crystal  space group  case  functional  remark  result  observed
ZrTi5AlAs2  Amm2, #38  fixed Hf5ZrAlAs2 cell  r2SCAN  -  mean nearest-neighbor separation 2.737 angstrom; mean radius of the first coordination shell around the titanium site 3.052 angstrom  -
RuCoNi2  Imm2  -  OFR2  -  magnetization M 0.89 μ_B/atom  -
ZnSnSb2  I-42d  +0.8% uniaxial strain along [110]  HSE06  -  theoretical VBM–CBM gap 0.45 eV  unstrained ZnSnSb2 (chalcopyrite, I-42d): band gap = 0.4 eV
AgNiI4  C2, #5  sheared by +4.5% between the [010] and [100] axes  PBEsol+DMFT  -  largest lasting magnetic moment of any d shell in the paramagnetic regime 0.458 μ_B; largest instantaneous d-shell magnetic moment 1.052 μ_B; quasi-particle mass in units of the bare band mass 1.410  -
Ni5GaP  P4/mmm, #123  -  LDA  -  volume 10.9 Å³/atom  -
Mn3FePd4  P2/m, #10  -  PET-OMat-S (machine-learned potential)  -  volume 14.8 Å³/atom  -
In6Al2O  Fm-3m, #225  -  MACE-MPA-0 (machine-learned potential)  -  elastic stiffness coefficient c11 31.93 GPa; elastic stiffness coefficient c12 31.76 GPa; elastic stiffness coefficient c44 0.30 GPa  -
Ba2GaO3Br  P4/nmm, #129  -  MACE-MPA-0 (machine-learned potential)  doubtful: the cell is unstable against strain in DFT  Voigt–Reuss–Hill shear modulus 16.79 GPa; Young's modulus (Voigt–Reuss–Hill average) 40.98 GPa; elastic stiffness coefficient c11 84.81 GPa; elastic stiffness coefficient c12 46.05 GPa; elastic stiffness coefficient c13 5.66 GPa; elastic stiffness coefficient c33 17.22 GPa  -